| crystal | symmetry | system | functional | remark | result |
|---|---|---|---|---|---|
| substrate-free 1L 2H-MoS2 with one Ge adatom | - | - | r2SCAN+rVV10 + spin-orbit coupling | such values missed their lab check | trap level E_t − E_v (+/2+) 0.01 eV; trap depth E_c − E_t (+/2+) 1.72 eV; ε(+2/+1) vs. vacuum -6.11 eV; trap level E_t − E_v (0/+) 0.85 eV; trap depth E_c − E_t (0/+) 0.88 eV; ε(+1/0) vs. vacuum -5.27 eV |
| diamond cubic silicon | Fd-3m | substitutional Mo atom, charge q = 0, 2S = 2, n_def = 1×10²⁰ cm⁻³ | PBEsol (partly with r2SCAN force constants) + T-matrix and Boltzmann transport | the same calculation in r2SCAN missed its lab check; leaves out scattering by the defect's spin or reorientation; from a small supercell, whose images affect the defect strongly | mean phonon-defect scattering rate τ⁻¹ at a frequency of 1 THz 0.55 ns⁻¹; mean phonon-defect scattering rate τ⁻¹ at a frequency of 1.5 THz 5.6 ns⁻¹; mean phonon-defect scattering rate τ⁻¹ at a frequency of 2 THz 330 ns⁻¹; mean phonon-defect scattering rate τ⁻¹ at a frequency of 3 THz 130 ns⁻¹; mean phonon-defect scattering rate τ⁻¹ at a frequency of 4 THz 140 ns⁻¹; mean phonon-defect scattering rate τ⁻¹ at a frequency of 6 THz 110 ns⁻¹ |
| amorphous Al2O3 with 7.2 OH per nm² | - | tricarbonyl(trimethylenemethane)ruthenium adsorbed on a full inhibitor layer of butylphosphonic acid (bound by BuPO3H2 + OH* → PC4H10O3* + H2O; 5.4 per nm²), 1.11 nm² cell | rev-vdW-DF2//r2SCAN+rVV10 | not checked against measurements; one patch of a glass that a learned potential made; the reference layer relaxed to a lower form; the slab has a lower form | adsorption energy of the intact molecule, negative when bound -0.49 eV |
| Σ39 (752)[-111] symmetric tilt grain boundary in fcc Cu | - | - | r²SCAN | - | radius of the largest interstitial hole, to the nearest nucleus 2.02 angstrom |
| cubic hafnium nitride (HfN) | Fm-3m | vacancy-assisted Al migration, substitutional on the Hf site, paired with V_Hf | RPBE on r2SCAN geometries | not checked against measurements | E_b(solute–vacancy), with E_b > 0 for attraction 0.24 eV |
| CH2CCH adsorbed on the N/Ti-terminated TiN(100) surface | - | - | optB88-vdW//rev-vdW-DF2 | the same calculation in rev-vdW-DF2 missed its lab check | formation energy relative to CH4(g) and H2(g) 3.94 eV |
| β-silicon nitride | P63/m | P–vacancy complex (P_Si–V_Si), charge -3, atom: N with 1 P at 1.50 Å and 1 Si at 1.64 Å, 1.5 Å from the defect | r2SCAN ΔSCF | such values missed their lab check | N 1s XPS chemical shift vs. the equivalent site in the defect-free crystal -2.62 eV; N 1s BE shift referenced to the mean over N sites in the pristine host -2.92 eV; initial-state contribution to the N 1s core-level shift relative to the same site in the perfect crystal -2.61 eV; ΔE_B(N 1s) due to final-state effects (vs. the same site in the pristine host) -0.01 eV |
| cubic molybdenum (Mo) | Im-3m | vacancy-assisted Ag migration, substitutional on the Mo site, paired with V_Mo | RPBE on r2SCAN geometries | not checked against measurements | activation energy for migration in three dimensions 1.21 eV; highest transition-state energy among the impurity hops, referenced to the ground-state impurity–vacancy complex 0.48 eV; E_b(solute–vacancy), with E_b > 0 for attraction 0.53 eV |